DFT results

Fe2SeTe (P-6m2, no. 187); GGA-PBEsol; density of states within about 0.2 eV of the Fermi level 0.989 states/eV per atom; largest spin moment on one atom 1.672 μB
AlTa (P4/mmm, no. 123), same cell size and shape as VAl; GGA-PBE; density of states within about 0.2 eV of the Fermi level 0.319 states/eV per atom; elastic constant C11 589.1 GPa; elastic constant C12 93.06 GPa; elastic constant C13 212.8 GPa; elastic constant C33 382.2 GPa; elastic constant C44 174.1 GPa